DFT (PBEsol) predicts that a (001)-oriented slab of Ca3 In2 Mg2 (~10 Å thick, indexed on the ordered crystal's axes, outermost Ca replaced by Ba) has a WF of 2.1 eV.
DFT (PBEsol) gives the Mo2 Pt5 Rh2 (001) surface (C2/m) (t_film = 15.6 Å) an electronic DOS in a window of about ±0.2 eV centered on the Fermi energy of 1.085 states/eV per atom.
hybrid DFT (HSE06) predicts that the (010) surface of Ca6SeTe5 (C2/m) (6.6 Å film) has an E_surf of 0.7 J/m².
DFT (LDA) predicts that a neutral Zn vacancy in a sheet of CdZn2Se3 (36-atom cell) has a WF of 6.1 eV.
DFT (PBEsol) gives the (100) surface of Ti2NbGe2 (P4/mbm) (10.2 Å film) a WF of 4.2 eV.
DFT (r2SCAN) predicts that Y7Ni2TeSe (Imm2) has a formation energy per atom of -0.8 eV per atom.
DD-r2SCANH gives a neutral Se monovacancy in Fr3 Se1 Te1 (P-6) (cell size N_atoms = 30) a computed largest energy gap near the Fermi level of 2.806 eV and a computed occupied-unoccupied gap of 2.806 eV.
SCAN predicts that the Ba1 Pt1 (11-20) surface (P63/mmc) (t_film = 5.0 Å) has an E_surf of 0.6 J/m².
MACE-MPA-0+D3(BJ) (machine-learned potential) predicts that As4 Ge1 Mg1 Si1 Zn1 (I-4) has a formation energy per atom of -0.2 eV per atom.
hybrid DFT (HSE06) predicts that the La2 Sb1 Se1 (11-20) surface (R-3m) (t_film = 8.9 Å) has an electronic DOS in a window of about ±0.2 eV centered on the Fermi energy of 0.416 states/eV per atom.
TM gives the (001) surface of ScTi3 (Cmcm) (9.3 Å film) (remark: doubtful: it includes the strain energy of another functional's geometry) an E_surf of 2.0 J/m².
PET-OMat-S (machine-learned potential) predicts that a neutral Te interstitial in Pb2 Se1 Sn1 Te2 (P3m1) (24-atom supercell, elemental reference states) has a formation energy of 2.0 eV.
hybrid DFT (HSE06) gives As1 Au1 Sr1 (P63/mmc) a computed occupied-unoccupied gap of 0.038 eV.
HSE12s predicts that the (10-10) surface of Ti6In2N (P-3m1) (5.1 Å film) has a WF of 4.1 eV.
DFT (PBEsol) gives a sheet of HfTaS3Se (remark: doubtful) a WF of 5.2 eV.
DFT (r2SCAN) predicts that Si substituting for Bi (3-fold site) in HP-Bi2O3 (P31c) (1 in 16) (remark: doubtful: the moment doesn't fit the electron count, so bands are partly filled on this k-mesh) has a cell spin magnetic moment of 0.778 μB and a largest single-site spin moment (m_max) of 0.036 μB.